| Formula | System | Functional | Remark | Result |
|---|---|---|---|---|
| polar orthorhombic (Pca21) Hf0.25Zr0.75O2 with uncompensated vacancies on 4.69% of the O sites | stress-free, one quasi-random Zr24Hf8O61 cell, single domain, axis 1 the long one and 3 along the polarization as counted from fluorite | r2SCAN | not checked against measurements | piezoelectric coefficient e33 -1.93 C/m²; piezoelectric coefficient e31 -1.58 C/m²; piezoelectric coefficient e32 -1.67 C/m²; piezoelectric coefficient e15 -0.25 C/m²; piezoelectric coefficient e24 0.68 C/m² |
| polar orthorhombic (Pca2_1) ZrO₂, Gd on 6.25% of cation sites, Si on 3.12% of cation sites, compensating O vacancies on 1.56% of O sites | no applied stress, random alloy modelled by one Zr₂₉Gd₂SiO₆₃ SQS, single-domain, axis convention: 1 the longest axis, 3 parallel to P on the fluorite-referenced branch | PBEsol | not checked against measurements; functionals disagree widely | piezoelectric coefficient e33 -0.60 C/m² |
| wurtzite AlN with Y on 25% of the cation sites, with the dopants filling whole columns along c | stress-free, Al36Y12N48 cell, single domain | PBEsol | not checked against measurements | piezoelectric coefficient e33 1.93 C/m²; piezoelectric coefficient e31 -0.71 C/m²; piezoelectric coefficient e15 -0.43 C/m²; effective piezoelectric stress coefficient e31,f of a clamped film -1.50 C/m² |
| polar orthorhombic (Pca21) Hf₀.₅Zr₀.₅O₂ with Mg on 3.12% of the cation sites and W on 3.12% of the cation sites | no applied stress, random alloy modelled by one Hf₁₅Zr₁₅MgWO₆₄ SQS, single-domain, axis convention: 1 the longest axis, 3 parallel to P on the fluorite-referenced branch | PBEsol | not checked against measurements | piezoelectric coefficient e33 -1.50 C/m²; piezoelectric coefficient e31 -1.92 C/m²; piezoelectric coefficient e32 -1.62 C/m²; piezoelectric coefficient e15 -0.30 C/m²; piezoelectric coefficient e24 0.70 C/m² |
| wurtzite Ga0.75Sc0.25N with Gd on 16.7% of the cation sites | stress-free, one quasi-random Ga28Sc12Gd8N48 cell, single domain | LDA | not checked against measurements | piezoelectric coefficient e33 2.25 C/m²; piezoelectric coefficient e31 -0.61 C/m²; piezoelectric coefficient e15 -0.31 C/m²; effective piezoelectric stress coefficient e31,f of a clamped film -2.07 C/m² |
| polar orthorhombic HfO₂ (space group 29) with cation-site Ca at 3.12% and compensating O vacancies on 1.56% of the O sublattice | (111) film, -3% biaxial strain, Hf₃₁CaO₆₃ SQS cell, single domain, axis 1 = long axis, axis 3 ∥ P (fluorite reference) | LDA | not checked against measurements | piezoelectric coefficient e33 -2.26 C/m²; piezoelectric coefficient e31 -0.75 C/m²; piezoelectric coefficient e32 -1.70 C/m²; piezoelectric coefficient e15 -0.01 C/m²; piezoelectric coefficient e24 0.73 C/m² |
| wurtzite AlN co-doped with Mg (16.7% of cation sites) and Ti (16.7% of cation sites) | (0001) film, biaxial strain ε = -3%, one Al₃₂Mg₈Ti₈N₄₈ quasirandom cell, no domain walls | r²SCAN+rVV10 | not checked against measurements | piezoelectric coefficient e33 1.10 C/m²; piezoelectric coefficient e31 -0.72 C/m²; piezoelectric coefficient e15 -0.45 C/m²; effective piezoelectric stress coefficient e31,f of a clamped film -1.12 C/m² |
| wurtzite AlN with Ca on 16.7% of the cation sites and Zr on 16.7% of the cation sites | (0001) film at +2% biaxial strain, one quasi-random Al32Ca8Zr8N48 cell, single domain | r2SCAN | not checked against measurements | piezoelectric coefficient e33 2.14 C/m²; piezoelectric coefficient e31 -0.53 C/m²; piezoelectric coefficient e15 -0.17 C/m²; effective piezoelectric stress coefficient e31,f of a clamped film -1.74 C/m² |